Calculated properties

crystal	space group	system	theory	remark	result
wolframite-type MnMoO4	P2/c	Fe substituting for Mn, 1 in 4	DFT-PBE	not the ground state; doubtful: the moment doesn't fit the electron count, so bands are partly filled on this k-mesh	total magnetic moment per cell 18.88 μB; maximum site-projected spin moment 4.127 μB
CdMgAl₂Ga₂O₈	Imm2, orthorhombic	-	DFT-PBEsol	-	volume 10.5 Å^3/atom
MoReS₂Te₂	Imm2, orthorhombic	-	DFT-PBE	-	volume 22.4 Å^3/atom
In3Ga2Al3PN7	Cm	-	DFT-PBEsol	-	mixing enthalpy with respect to Cm In₃Ga₂Al₃P₈ and Cm In₃Ga₂Al₃N₈ 76.43 meV/atom